{"formula": "zirconium(IV) silicate (ZrSiO₄)", "sg": "I4₁/amd", "case": "manganese on the silicon site", "xc": "DFT (r2SCAN)", "remark": "this charge state isn't settled", "Bader charge on Mn for defect charge state q = +3 [e]": 2.09}
{"formula": "ferroelectric LiNbO3", "sg": "R3c", "case": "Mn on Li's site", "xc": "DFT (r2SCAN)", "remark": "this charge state isn't settled", "Bader charge on Mn for defect charge state q = +6 [e]": 2.14, "Bader charge on Mn for defect charge state q = +5 [e]": 2.10, "Bader charge on Mn for defect charge state q = +4 [e]": 2.07, "Bader charge on Mn for defect charge state q = +3 [e]": 2.02, "Bader charge on Mn for defect charge state q = +2 [e]": 1.84, "Bader charge on Mn for defect charge state q = +1 [e]": 1.57}